DFT results

InCr₂TaO₈ (Imm2)
functional: r2SCAN meta-GGA
calculated band-gap energy: 0.0 eV

HfTaAl₃C₄ (P6̄m2)
functional: DFT (PBE)
mean atomic volume: 12 Å^3/atom

Mg₂Mn₂CrO₈ (Cm)
functional: r2SCAN+U
remark: the magnetic order is undecided
net magnetic moment μ: 0.6 μB per atom

CaLaCoO4 (C2/m)
functional: r2SCAN meta-GGA
net magnetic moment μ: 0.0 μB per atom